DFT results

Task: estimate the PET-OMat-S (machine-learned potential) result for La2CoIn8 intermetallic in P4/mmm.
Answer: B0 56 GPa

Task: estimate the r²SCAN+rVV10 result for ZnInGaSnN4 in Amm2 (Cm order with 50% unlike pairs) (remark: doubtful: it includes the strain energy of another functional's geometry).
Answer: total energy with respect to the Pm-ordered phase 18.99 meV/atom